DFT results

- sodium manganese oxide Na2MnO3 (C2/m, #12): rSCAN (remark: not the ground state) magnetization M 0.50 Bohr magnetons per atom
- titanium cobalt silicide Ti3CoSi4 (Pmmm, #47), under an applied pressure of 16 GPa: DFT (PBEsol) magnetization M 0.00 Bohr magnetons per atom